DFT results

Calculations on monoclinic ZrHf3O8 (#10) with DFT-LDA yield a mean distance between the hafnium site and the 6 closest atoms of 2.065 Å.

With DFT (PBEsol), we obtain for indium vanadate-V a lowest zone-centre optic mode frequency (negative when imaginary) of 89.49 1/cm, an ε∞ (isotropic average) of 6.928 and a mean long-wavelength refractive index of 2.632.